compound, symmetry, method, result
Ba2ScGaSe5, "Cmc21, No. 36", r2SCAN+SOC, spin splitting of the valence band 0.00 meV; conduction band spin-splitting energy 0.00 meV; coefficient α of the linear-in-k spin splitting in the conduction band 0.18 eV Å
LiHgAsCl6, "C2, No. 5", r2SCAN+SOC, spin splitting of the valence band 40 meV; conduction band spin-splitting energy 39 meV